Computed values

crystal & system & theory & remark & bulk-to-segregation-site energy difference for the solute, substitutional in bulk TiSi2 as reference (negative = exothermic segregation) [eV] \\
\hline
P substituting for Ti at the coincidence interface of C54 TiSi2(001) with N-terminated TiN(111) & Ti site at 3.6 Å from the interface plane, coverage one atom per 1.38 nm², 7:19 matching of surface cells, rotation 4.2°, TiN strain -3.1% and -3.6%, lattice setting a ≤ b ≤ c & DFT-r2SCAN & not checked against measurements; an idealized interface, with no sites tried inside the TiN & -1.50 \\